DFT results

BLYP+D3(BJ) gives a (010)-oriented surface of Ba4SrAu in P21/m (16.7 Å thick film) (remark: doubtful: it includes the strain energy of another functional's geometry) an E_surf of 0.64 J/m2.

TASK predicts that a (100)-oriented surface of Ba3Al4 in Immm (11.4 Å thick film) has a density of states N(E) averaged over approximately E_F ± 0.2 eV of 0.833 states/eV per atom.

DFT-r2SCAN gives a (100)-oriented surface of Y3InS in Cmcm (7.8 Å thick film) a work function φ of 2.97 eV.

DFT (LDA) gives Mo3CoNi2Si3 in Imm2 a computed E_gap of 0.00 eV.

DFT-HSE06 predicts that a neutral titanium antisite on the tungsten site in Ti5WRu4 in P4/mmm (supercell size: 40 atoms, reference: pure elements) (remark: doubtful: it includes the strain energy of another functional's geometry) has a formation energy of -0.17 eV.

MS0 gives Y3Pt12Ga in P4/mmm a density of states N(E) averaged over approximately E_F ± 0.4 eV of 0.596 states/eV per atom.

r2SCAN+rVV10 gives a neutral vacancy on the manganese sublattice (site 2 of 2) in Mn4AuC2As in P-6m2 (supercell size: 32 atoms, reference: pure elements) a formation energy of 2.70 eV.

HSE06+D3 gives an isolated sheet of WMoSSe3 in P21/m (N = 4 layers) an E_vac − E_CBM of 3.63 eV.

DFT-HSE06 predicts that tungsten incorporated on the chromium sublattice (site 1 of 2) in Cr3C2 in Cmcm (site fraction 1/18) (remark: doubtful: it includes the strain energy of another functional's geometry) has an energy of substitution of -0.15 eV.

DFT-HSE06 gives ScAl2Si in I-4m2 a density of states N(E) averaged over approximately E_F ± 0.2 eV of 0.276 states/eV per atom and a mean carrier speed at the Fermi energy of 7.725 10⁵ m/s.

DD-r2SCANH predicts that La2Zr2O7 pyrochlore has a computed largest energy gap near the Fermi level of 6.526 eV and a computed ε(lowest unoccupied) − ε(highest occupied) of 6.526 eV.

HSEsol predicts that a sheet of Hf2S2SeTe in Pm (2 layers) has a computed minimum direct energy gap of 0.567 eV.

HSE12 gives lead incorporated on the gallium sublattice (5-fold site) in Sr2AgZn4Ga3 in C222 (site fraction 1/9) a density of states N(E) averaged over approximately E_F ± 0.4 eV of 0.332 states/eV per atom.

HISS gives an isolated sheet of Mg2MnI6 in P-31m (N = 2 layers) a maximum spin magnetic moment on a single atom of 4.734 μB.

DFT-r2SCAN gives Mg2Cd2HgSSe4 in Pm a density of 5.019 g/cm³, a mean distance to the closest neighbouring atom of 2.583 Å, a length of lattice vector a of 7.357 Å, a cell length b of 4.257 Å, a unit-cell edge length c of 17.54 Å and an angle between the a and c axes of the conventional cell of 97.99 degrees.

PET-MAD-S 1.6 (machine-learned potential) predicts that Li6AgPdGa4Al6 in P-62m has a formation enthalpy of -0.34 eV per atom.

DFT-PBEsol gives a neutral vanadium antisite on the magnesium site in MgVF6 in R-3 (32-atom host supercell) a density of states N(E) averaged over approximately E_F ± 0.4 eV of 0.488 states/eV per atom, a spin polarization P close to the Fermi level of 99.87 %, a M_tot per cell of 7 μB and a maximum spin magnetic moment on a single atom of 1.443 μB.

r2SCAN50 gives TiSnS2Se2 in P-3m1 (remark: doubtful) a computed largest energy gap near the Fermi level of 3.292 eV and a computed ε(lowest unoccupied) − ε(highest occupied) of 3.292 eV.

r2SCAN+rVV10 gives Si substituting for P (site 3 of 3) in Al4NP3 in R3m (1 in 12) (remark: doubtful: the moment doesn't fit the electron count, so bands are partly filled on this k-mesh) a computed ε(lowest unoccupied) − ε(highest occupied) of 0.000 eV.

DFT-PBEsol predicts that gallium incorporated on the mercury sublattice in K2HgSiTe4 in I-42m (site fraction 1/4) has a computed largest energy gap near the Fermi level of 0.525 eV and a computed ε(lowest unoccupied) − ε(highest occupied) of 0.000 eV.

DFT-PBEsol predicts that iridium incorporated on the indium sublattice in InSb in P3m1 (site fraction 1/18) has a computed ε(lowest unoccupied) − ε(highest occupied) of 0.000 eV.

HLE16 gives the (010) surface of YInSe3 in P21/m (14.5 Å film) (remark: doubtful: the cells may differ in a second way, such as a distortion that only some of them made, so their differences needn't come from the stated change) a computed E_gap of 1.93 eV.

HISS predicts that BiSbTe3 in Pmn21 has a computed E_gap of 0.99 eV.

DFT-PBEsol predicts that SnGe4Si in Pm has a density of states N(E) averaged over approximately E_F ± 0.4 eV of 0.080 states/eV per atom.

DFT (LDA) predicts that a neutral vacancy on the copper sublattice in AuCuIn4 in P4/mmm (supercell size: 24 atoms, reference: pure elements) (remark: doubtful: it includes the strain energy of another functional's geometry) has a formation energy of 0.41 eV.

optB88-vdW gives SrIrZnO5 in C2/c a density of states N(E) averaged over approximately E_F ± 0.4 eV of 0.613 states/eV per atom, a spin polarization P close to the Fermi level of -5.16 % and a maximum spin magnetic moment on a single atom of 0.701 μB.

DFT-HSE06 gives a (110)-oriented surface of Ir2Ni5Ga in Fmmm (4.2 Å thick film) a total magnetic moment per atom of 0.79 μB per atom.

AM05 predicts that HfNb5C3N3 in P3m1 has a density of states N(E) averaged over approximately E_F ± 0.4 eV of 0.341 states/eV per atom.

EV93 gives Ca2LaGa6 in P-31m a density of states N(E) averaged over approximately E_F ± 0.4 eV of 0.485 states/eV per atom.

r2SCAN+D3(BJ) gives an isolated sheet of TiS2 in C2/m (N = 3 layers) a mean distance to the closest neighbouring atom of 2.416 Å, a height difference Δz between the highest and lowest atoms of 14.43 Å and an average interlayer distance d of 5.808 Å.

DFT (LDA) predicts that Fe11CoNi4 in C2/m has a density of states N(E) averaged over approximately E_F ± 0.4 eV of 0.904 states/eV per atom, a spin polarization P close to the Fermi level of -57.49 % and a maximum spin magnetic moment on a single atom of 2.701 μB.

PET-OMAD-S+D3(BJ) (machine-learned potential) predicts that Sb2SeTe2 in P2/m has a formation enthalpy of -0.15 eV per atom.